Simulation summary

According to r²SCAN+rVV10, the reaction Si-O + NH3 → Si-NH2 + H-O of one molecule with one Si-O bond in fluorosilicate glass (SiOF) with 7 atomic percent fluorine (model composition Si36F8O68) (lowest obtained in a survey of bonds of the same type) (remark: this method missed its lab check on reaction energies; the glass is a bond-switching model) has an E(product) − E(empty glass) − E(free molecule) of -0.07 eV. According to RPBE//rev-vdW-DF2, hydrogenation of the surface acac ligand to Hacac* by CH3OH*, leaving CH3O*, on Ru(10-11) (Hacac: acetylacetone (enol), acac: acetylacetonate) has an E_a relative to separately adsorbed reactants of 0.58 eV. According to DFT-r2SCAN, the F-F pair (F on Cu's site) in Cu [Fm-3m] (108-site supercell, 2.53 Å apart, on lattice sites 3.57 Å apart, sharing 4 host neighbours) (remark: this method missed its lab check on indium's pairs in Cu and Ag) has an E_b (positive if bound) of 0.419 eV. At the detailed balance with unit sticking on rev-vdW-DF2 level, CH3CH(CH3)OH(ads) on Si-terminated TiSi2(111), C54 phase (remark: this method missed its lab check on binding energies) shows a log10 k_des(200 °C) in s⁻¹ of 10.9, a log10 k_des(300 °C) in s⁻¹ of 11.8 and a log10 k_des(400 °C) in s⁻¹ of 12.3. According to DFT-r2SCAN, N on O's site next to Si on Ga's site in InGaZnO4 [P2/m] (Ga and Zn ordered in rows, charge +2, C1 symmetry, atom: the defect's Si, with 4 O and 1 N as neighbours) has an Einstein frequency along the stiffest axis (all other atoms fixed) of 659 cm^-1, a single-atom vibrational frequency along the axis of intermediate stiffness with all other atoms frozen of 644 cm^-1 and a lowest vibrational wavenumber from the single-atom partial Hessian (all other atoms frozen) of 465 cm^-1. According to detailed balance with unit sticking on rev-vdW-DF2, C2H4/Al3Sc(111) with mixed Al/Sc termination (remark: this method missed its lab check on binding energies) has a log10 k_des(200 °C) in s⁻¹ of 6.5, a log10 k_des(300 °C) in s⁻¹ of 8.3 and a log10 k_des(400 °C) in s⁻¹ of 9.5. According to HSE06 on r²SCAN geometries, Sb-substituted SiGe (F-43m, Si-site dopant fraction 6.25%, dopant concentration 1.5×10²¹ cm⁻³) (ordered-alloy model without spin-orbit coupling, periodic arrangement of neutral dopant atoms, undoped bulk r2SCAN cell dimensions) (remark: not checked against measurements; the sampled k-points may miss some valleys) has an E_F − E_C (undoped host with the same number of electrons in jellium) of 0.376 eV. At the DFT-r2SCAN level, an O atom (bonded to 1 In and 3 Zn; 3.10 Å from the defect) at an O vacancy holding one H (charge +1; as H on metal; the missing O was bonded to 1 In and 3 Zn; nearest metals Zn at 1.9 Å, In at 1.9 Å, Zn at 2.1 Å, Zn at 2.6 Å and Zn at 3.3 Å) in amorphous indium zinc oxide with an atomic In:Zn ratio of 1:1 (remark: not checked against measurements; a learned potential made the glass; without the cell's charged background, about 0.2 eV higher per unit of positive charge; with the core hole its sign may differ) shows an initial-state O 1s core-level shift (CLS) from the mean O binding energy in the defect-free film of 0.09 eV and a change in the atom's initial-state O 1s binding energy on introducing the defect of 0.08 eV. According to ωB97X-D3(BJ), gaseous TaMe2⁻ (triplet, anion of: dimethyltantalum) (remark: a ground state's spin is unsure) has a charge on the Ta atom from Hirshfeld population analysis (HPA) of -0.23 e, a net charge on each methyl ligand from Hirshfeld population analysis of -0.38 e, a spin population (Hirshfeld) of the tantalum atom of 1.96 and a Hirshfeld fragment spin population per methyl ligand of 0.02. According to r²SCAN+rVV10 with PBEsol's Born charges and ε∞, SrTiO3 perovskite containing 1 strontium vacancy and 1 oxygen vacancy per 8 formula units (lowest-energy configuration found, relaxed at zero stress, space group Cm, pseudocubic axes a ≤ b ≤ c, single domain, clamped, 0 K) (remark: this method missed its lab check; functionals disagree on whether it's polar; the cell is polar, so this may be a frozen ferroelectric's response; omits the quantum motion that keeps real SrTiO3 non-polar) has a lowest eigenvalue of ε(0) of 72.7, a second-largest eigenvalue of the total (electronic + ionic) dielectric tensor of 102 and a largest principal static dielectric constant of 207. According to r²SCAN + Landauer transport, B in bcc Mo (at the Σ13 (510)[001] STGB) (interstitial solute, 3.95×10¹⁴ atoms/cm²) (remark: this method missed its lab check on pure metals' clean boundaries; may not be converged) has a solute contribution to the specific grain boundary resistance of 0.094 fΩ m², an areal resistance of 0.682 fΩ m², a mean probability of electron backscattering at the interface of 45.7 % and a Landauer conductance divided by cross-sectional area of 0.6703 ×10¹⁵ S/m². According to r²SCAN-D4//ωB97X-D3(BJ), gaseous Mo(NH2)4 (name: tetraamidomolybdenum) (remark: not checked against measurements) has a first vertical ionization energy of 5.58 eV and an adiabatic ionization energy of 5.50 eV. According to ωB97M-V/C-PCM//B3LYP-D4, hydrolytic Si–N scission by the acid H3O⁺(aq) in a Si(NH2)2F-NHSiH3 cluster representing silicon nitride (4 extra explicit H2O, [etchant] = 1 M, associative pathway) (remark: this method missed its lab check; in ωB97M-V/SMD it lies below a neighboring minimum, so is no barrier from that side) has a Gibbs free energy change from the isolated reactants to the second transition state (hydrogen transfer) at 25 °C of -17.8 kJ mol⁻¹. At the rev-vdW-DF2 level, an ordered monolayer of the carboxylic acid C3H6O2 (R-COOH → RCOO* + H*, R = ethyl, H* on a surface anion) on clean (-111) surface of monoclinic ZrO2 (areal density 4.51 nm⁻², 2-molecule supercell) (remark: this kind of calculation missed its lab check; such changes were mostly too negative) shows a coating-induced vacuum level shift without band bending of -0.91 eV. At the r²SCAN-D4//ωB97X-D3(BJ) level, electron-attachment-induced ligand dissociation of gaseous HfF4(py) into HfF4⁻ and py (py: pyridine) (remark: not checked against measurements) shows an E_th (thermochemical, 0 K) of 0.68 eV. According to DFT-r2SCAN, a P-for-Ga substitution in gallium arsenide (GaAs) (net spin moment: 0 μB for charge +2, 1 μB for charge +1) (remark: such barriers missed their lab check, and real ones can be far lower) has a Marcus activation energy for electron capture by the defect in charge state +2 of 0.17 eV, a classical hole capture barrier at charge +1 from the configuration coordinate diagram of 0.09 eV and a Marcus barrier height for hole trapping at the defect with charge +1 of 0.09 eV.